First-principles data

We ran DFT (PBEsol) on LaInTe (P4/nmm) and found that its D(E) averaged from about 0.2 eV below to about 0.2 eV above E_F is 0.708 states/eV per atom, its Voigt–Reuss–Hill shear modulus is 24.72 GPa, its Young's modulus (Voigt–Reuss–Hill average) is 64.26 GPa, its elastic stiffness coefficient c11 is 93.61 GPa, its elastic stiffness coefficient c12 is 67.65 GPa and its elastic stiffness coefficient c13 is 24.20 GPa. When ordered MnS0.8Se0.2 (Cm) is calculated with DFT (PBEsol) (remark: not the ground state), the enthalpy of formation is -0.3 eV atom⁻¹.